Ru-Al compound Ru2Al3 (space group I4/mmm, No. 139), S_i center, S at its preferred site, with 2 Al and 4 Ru in its coordination shell by r²SCAN -> shortest S-Al interatomic distance 2.14 Å, shortest S-Ru interatomic distance 2.25 Å, distance from S to the nearest ideal Al lattice site 1.54 Å
Rh-Al compound RhAl (space group Pm-3m, No. 221), diffusion of interstitial sulfur, highest-energy TS for 3D migration, S coordination: 4 Al + 2 Rh by r²SCAN -> shortest S-Al interatomic distance 2.07 Å, shortest S-Rh interatomic distance 2.12 Å, distance from S to the nearest ideal Al lattice site 1.55 Å, jump length λ of the sulfur atom 1.41 Å
Pt-Al compound PtAl2 (space group Fm-3m, No. 225), S_i center, most stable, S-for-Pt kick-out, S surrounded by 8 Al, host Pt relaxed off lattice sites by r²SCAN -> shortest S-Al interatomic distance 2.47 Å, distance from S to the nearest ideal Pt lattice site (vacant) 0.46 Å
Ti-Al compound TiAl3 (space group I4/mmm, No. 139), diffusion of interstitial sulfur, at the energy maximum along the 3D migration pathway, 4 Al and 1 Ti around S, host Al pushed off regular sites by r²SCAN -> shortest S-Al interatomic distance 2.11 Å, shortest S-Ti interatomic distance 2.39 Å, distance from S to the nearest ideal Al lattice site (vacant) 1.13 Å, jump length λ of the sulfur atom 1.70 Å